According to r2SCAN+rVV10, a surface Hf atom (bonded to 6 O, and to O of the adsorbate; 1.8 Å below the adsorbate-free surface's top heavy atom) beside intact adsorbed CO2 on hydroxyl-covered monoclinic HfO2(-111) with OH densities of 2.3 nm⁻² (terminal) and 2.3 nm⁻² (bridging) (coverage 0.76 per nm²) (remark: at best metastable, as a reacted form is lower) has a d_min(Hf–O) of 2.03 Å, a d_max(Hf–O) of 2.29 Å and a Hf(surface)-O(adsorbate) bond distance of 2.35 Å.